Computed values

Compound  Functional  Remark  Shortest bond from adsorbate N to surface Ti [Å]  Shortest bond from adsorbate O to surface Ti [Å]  N-O bond length within the adsorbate [Å]
NO adsorbed on the Si/Ti termination of Ti5Si3(0001)  rev-vdW-DF2  the program warned about an electronic state  1.86  2.12  1.37